Computed values

compound, symmetry, case, theory, remark, result
the gas-phase dissociation GaCl(OMe) → Ga(OMe) + Cl, -, -, PBE0-D3(BJ)//ωB97X-D3(BJ), not checked against measurements, bond dissociation energy D_0 2.22 eV
bare Ru(0001), -, "dichlorodimethylsilane adsorbed, 1.01 nm² cell", r2SCAN+rVV10, -, E_ads of the molecule (negative = bound) -0.90 eV
gas-phase reaction CoCp(CO)2 → Co(CO)2 + Cp, -, -, a collision-limit estimate on CCSD(T)//PBE0-D3(BJ), not checked against measurements; a large T1 diagnostic, upper bound on log10(k∞/s⁻¹) at 200 °C -23.9; upper bound on log10(k∞/s⁻¹) at 300 °C -16.3; upper bound on log10(k∞/s⁻¹) at 400 °C -11.0
monoclinic hafnium(IV) oxide, P2_1/c, "Al-on-Hf substitution, net spin 1 μB at charge 0 and 0 μB at charge -1", HISS, the same atoms are lower as another defect; such values missed their lab check, "Franck–Condon energy EFC in final charge state 0, from the ground-state geometry of initial charge state -1 1.50 eV; dimensionless Huang–Rhys coupling constant S for the defect relaxing in charge state 0 from its charge -1 geometry 45; effective phonon frequency ħΩ for charge state 0 in the 0/-1 configuration coordinate diagram 29 meV; Franck–Condon energy EFC in final charge state -1, from the ground-state geometry of initial charge state 0 1.59 eV; dimensionless Huang–Rhys coupling constant S for the defect relaxing in charge state -1 from its charge 0 geometry 46; effective phonon frequency ħΩ for charge state -1 in the 0/-1 configuration coordinate diagram 31 meV"